Computed values

1. cubic silicon (Si) (Fd3̄m), Pt on Si's site at the 30° Shockley partial, Burgers vector 1/6⟨112⟩, line along ⟨110⟩, glide plane (111), core structure: glide set, with its core atoms paired along the line, one defect per 15.4 Å of line: DFT (r2SCAN) (remark: this method missed its lab check) dislocation binding energy of the defect with charge 0, positive if attractive 1.05 eV, dislocation binding energy of the defect with charge -1, positive if attractive 1.22 eV